Calculated properties

| Formula | System | Functional | Remark | Ir 4f7/2 BE (vs. EF, one-point calibration to experiment) [eV] | Ir 4f7/2 core-level shift with respect to the substrate line [eV] |
|---|---|---|---|---|---|
| Ir(111) with one fcc-bound O atom per four top-layer Ir atoms (2×2 periodicity) | surface Ir atom (bonded to H and 9 Ir, and to C of the adsorbate; 1.1 Å below the adsorbate-free surface's top heavy atom) beside reacted Ta(NMe2)5 (split into C10H28N5Ta (on Ir and O) and 2 × H (on Ir)), coverage 0.98 per nm² | PBEsol ΔSCF on r²SCAN+rVV10 geometries | its lab check passed, but had no case like this; other products may be lower | 60.27 | -0.54 |